crystal; space group; method; result
ScInN2; Pmma; DFT (PBEsol); "density 5.630 g/cm³; mean distance to the nearest neighbour 2.124 Å; lattice constant a 4.612 Å; lattice constant b 3.722 Å; lattice constant c 6.453 Å; mean distance from the In site to its 4 nearest neighbours 2.212 Å"
Cs2KMoBr4F2; #139; HSE06 hybrid DFT; "density 3.922 g/cm³; mean distance to the nearest neighbour 2.668 Å; lattice constant a 8.345 Å; lattice constant c 9.223 Å; mean distance from Br to its nearest neighbour 2.628 Å; mean distance from F to its nearest neighbour 2.018 Å"
In3Al4P7; #160; r2SCAN meta-GGA; "density 3.502 g/cm³; mean distance to the nearest neighbour 2.403 Å; lattice constant a 3.999 Å; lattice constant c 68.74 Å; mean distance from the P site to its 4 nearest neighbours 2.453 Å"
CuAl3P2S2; P-4m2; r2SCAN meta-GGA; "density 2.889 g/cm³; mean distance to the nearest neighbour 2.321 Å; lattice constant a 3.808 Å; lattice constant c 10.73 Å; mean distance from the Al site to its 4 nearest neighbours 2.336 Å"